Computed values

We ran a mean-field microkinetic model on optB88-vdW//rev-vdW-DF2 (worse than guessing on published processes) on thermal ALD of RuSi on Ru/Si-terminated CsCl-type RuSi(110) from Ru(acac)3, then SiCl4, then H2 (doses: 10 Pa for 2 s then 100 Pa for 10 s then 100 Pa for 10 s, with 5 s purges, acac: acetylacetonate) (remark: this model missed its lab check; the model has no sink for the precursor's carbon, so any that stays limits growth; some by-products' volatility is assumed; saturation is unsure, as dense layers rebuild the surface; no growth of RuSi, with solid SiO2 favoured; that may be false, as this functional puts deposition too far uphill) and found that its net GPC (Ru, 200 °C) is 0.00 atoms/nm² and its net GPC (Si, 200 °C) is 0.00 atoms/nm².